* monoclinic HfO2 in P21/c, Mg on Hf's site next to W on Hf's site, charge -1, spin 1/2, about C1 symmetry, nucleus: Hf with 7 O at 2.04 to 2.23 Å, 3.42 Å from the atom with the most spin: PBEsol on HSE06 geometries (remark: hardly checked against measurements for such a metal; the isotropic part lacks core polarization) isotropic ¹⁷⁷Hf hyperfine coupling a 25.7 MHz, axial ¹⁷⁷Hf hyperfine coupling b (A∥ = a + 2b) 0.91 MHz